## alpha-aluminium oxide, Feᵢ, defect charge -1, electron spin 1/2, point symmetry ~C1
r2SCAN on HSE06 geometries results
remark: this charge is never the stable one
sum of Al atomic spin populations: -0.13 electrons
sum of Fe atomic spin populations: 1.14 electrons
sum of O atomic spin populations: 0.00 electrons